With PBEsol+D3(BJ), we obtain for MgCdSi2As4 in I-4 (remark: doubtful: it includes the strain energy of another functional's geometry) an E_form of -0.14 eV/atom. With OFR2, we obtain for TaMnPd6 in P4/mmm (at 10 GPa) a magnetic moment per atom of 0.57 μB/atom. With PET-MAD-S 1.6+D3(BJ) (machine-learned potential), we obtain for C6H14Se5 in C2 (at 3 GPa) an average volume per atom of 10.7 A^3/atom. Calculations on Ru6PtPd in Fm-3m (on the lattice of Fe6PtPd) with GGA-PBEsol yield a mean nearest-neighbor separation of 2.596 Å and an average nearest-neighbor distance at the 12-coordinate Ru site of 2.596 Å.